{"formula": "hybrid organosilica glass (SiCOH) with CH2 substituted for one in four bridging oxygens (simulation cell Si32C16O48H32)", "case": "reaction Si-C + CH3OH → Si-OCH3 + H-C of one molecule with one Si-C bond, at one 1.85 Å bond picked as typical, with the attacked Si bonded to 2 O and 2 C, and the leaving C to 2 H and 2 Si at angles of 109°, 109° and 110° to the bond, with the molecule beside it, before it reacts", "xc": "r²SCAN+rVV10", "remark": "the glass is a bond-switching model", "distance between the attacked Si and the leaving C [angstrom]": 1.85, "Si(attacked)–O(molecule) distance [angstrom]": 2.99, "interatomic distance between the reacting molecule's O and the migrating H [angstrom]": 0.97, "distance of the transferred hydrogen atom from the leaving carbon atom [angstrom]": 3.52}